Simulation summary

## diamond-cubic germanium (space group Fd-3m), vacancy–H complex (V_Ge–H_i), at the measured lattice, charge 0, spin 1/2, about Cs symmetry, nucleus: Ge with 4 Ge at 2.44 to 2.49 Å, 5.89 Å from the atom with the most spin, mean of 2 alike
r2SCAN on HSE06 geometries results
remark: probably depends on the cell's size; sensitive to the k-mesh
site spin magnetisation (Voronoi-cell integration): 0.034 electrons

## tetragonal (P42/nmc) phase of HfO2 with cation-site Gd on 12.5% of cation sites and anion-site F on 6.25% of anion sites, zero external stress, random alloy modelled by one Hf28Gd4O60F4 SQS
r2SCAN+rVV10 results
remark: not checked against measurements; the tetragonal cell is distorted, and is tetragonal only on average
shortest axis of the pseudocubic unit cell: 5.111 Å
middle pseudocubic lattice parameter: 5.128 Å
maximum pseudocubic lattice parameter: 5.205 Å

## the reaction MoCp(CO)2(NO)* → MoCp(CO)2* + NO* on Mo(321) precovered with 10.8 H per nm², 1.67 nm² cell
RPBE//rev-vdW-DF2 results
remark: an adsorbed state may be short-lived; a lower path, on which other bonds change too, may exist
intrinsic activation energy of the surface step, from the adsorbed reactant: 0.85 eV

## self-trapped holes (a peroxide at charge +2) in amorphous In-Ga-Zn oxide (In:Ga:Zn = 1:1:2)
HSE06 (relaxed in HSE06) results
remark: a learned potential made the glass; not checked against measurements, and a related check on crystals missed
standard deviation over sites at the top of the valence band of the effective correlation energy U: 0.30 eV

## hydroxylated wurtzite ZnO(0001) (5.6 bridging OH/nm²), intact adsorbed HfCp(NMe2)3, adsorbate coverage of 0.92 per nm²
r2SCAN on r2SCAN+rVV10 geometries results
remark: the slab has an unscreened polarization field; partly dissociated, with a bond stretched by over 18%; a bond of the surface opens
vacuum-level shift upon adsorption (vs. the adsorbate-free surface): 1.98 eV

## dimerized Si(100) (2×1) fully covered by OH/H pairs, one per dimer, with the OH groups in line along one side of the row, B atom (bonded to 3 C, and to O of the surface) of intact adsorbed BMe3, adsorbate coverage of 0.85 per nm²
r2SCAN on r2SCAN+rVV10 geometries results
remark: the surface is metastable, as it has a lower form
Bader charge on B in the ground state: 2.02 e
Bader atomic charge q(B) in the core-hole final state, hole charge counted: 0.32 e
adsorbate's uptake of Bader electrons in response to core ionisation (overstates the charge transfer): 0.30

## amorphous In-Ga-Zn-O (In:Ga:Zn = 3:2:1), O atom (bonded to 3 In and 1 Zn at 2.09 to 2.18 Å), pristine, quenched model 8
LAK on r2SCAN geometries results
remark: such values missed their lab check; a learned potential made the glass
¹⁷O quadrupole coupling constant (C_Q): 2.18 MHz

## SiO2 on (001) silicon, Si dangling bond (backed by three Si, a centre of the Pb family) near the interface, 0.9 Å into the Si from interface 1, total charge 0, reaction: Si-H + H′2 → Si-H′ + HH′
r2SCAN + transition-state theory with a kT/h prefactor results
remark: one path at one site in one model; the same calculation in HSE06 missed its lab check
log10(k_forward [s⁻¹]), ZPE included, at 125 °C: -20.3
log10(k_forward [s⁻¹]), ZPE included, at 400 °C: -6.5
common logarithm of the zero-point-corrected back-reaction rate in s⁻¹ at 125 °C: -18.3
common logarithm of the zero-point-corrected back-reaction rate in s⁻¹ at 400 °C: -5.3

## clean (110)-oriented InSb surface, reaction H2S(g) → SH* + H* (dissociative adsorption; SH goes to the In atom and H to the Sb atom) at two bonded surface atoms (bare In and bare Sb), 1.80 nm² surface cell
transition-state theory on r2SCAN+rVV10 results
remark: this method missed its lab check on barriers
log10(rate/s⁻¹) per free site from the gas at 1 Torr, 300 °C: -0.3
log10(rate/s⁻¹) per free site from the gas at 1 Torr, 400 °C: 0.2
log10(rate/s⁻¹) per free site from the gas at 1 Torr, 500 °C: 0.5
base-10 logarithm of the rate constant (s⁻¹) at 300 °C, with the adsorbed state as the initial state: 4.3
base-10 logarithm of the rate constant (s⁻¹) at 400 °C, with the adsorbed state as the initial state: 5.6
base-10 logarithm of the rate constant (s⁻¹) at 500 °C, with the adsorbed state as the initial state: 6.6

## a-InZnO (In:Zn = 1:5), O atom (bonded to 4 Zn; 3.88 Å from the defect) at interstitial H (charge -1; as a hydroxyl; nearest metals Zn at 2.4 Å, Zn at 2.4 Å, In at 2.6 Å, Zn at 2.7 Å and In at 2.9 Å)
LAK on r2SCAN geometries results
remark: such values missed their lab check; a learned potential made the glass; it may ionize in a larger cell; metals trap two of the electrons, and in HSE06 such forms are almost never as stable as charge +1
¹⁷O quadrupole coupling constant (C_Q): 2.01 MHz

## a-InZnO (In:Zn = 1:2), O atom (neighbours Zn at 1.89 Å (which has 4 O), Zn at 1.90 Å (4 O), In at 2.19 Å (5 O); 3.12 Å from the defect) at an O vacancy (charge 0; the missing O was bonded to 2 In and 2 Zn; nearest metals Zn at 1.5 Å, Zn at 1.6 Å, In at 2.3 Å, In at 2.6 Å and Zn at 2.9 Å), broadening width 1 eV, energies corrected to reproduce the experimental peak in ZnO
r2SCAN with a full core hole results
remark: such values missed their lab check; a learned potential made the glass
oxygen K-edge XAS onset (0.25 Mb cross-section threshold): 531.23 eV
centroid energy of the O K-edge absorption spectrum between 528 and 548 eV: 538.37 eV
O K-edge XAS peak position (1st of 3 peaks): 532.9 eV
energy of the 2nd of 3 maxima in the oxygen K-edge X-ray absorption spectrum: 537.9 eV
O K-edge absorption peak energy (3rd of 3 peaks): 543.1 eV

## reaction Ta(NH3)(Cp)* → Ta(NH2)(Cp)* + H* on N-terminated ε-TaN(10-11)
harmonic transition-state theory on optB88-vdW//rev-vdW-DF2 results
remark: the same calculation in rev-vdW-DF2 missed its lab check on barriers; the barrier may be far too high, as the path may not begin at the reactant's lowest pose
log10 of the forward rate coefficient in s⁻¹ at 200 °C: 7.6
log10 of the forward rate coefficient in s⁻¹ at 300 °C: 8.8
log10 of the forward rate coefficient in s⁻¹ at 400 °C: 9.6
log10(k_rev/s⁻¹) at 300 °C, per site at unit coverages: -6.0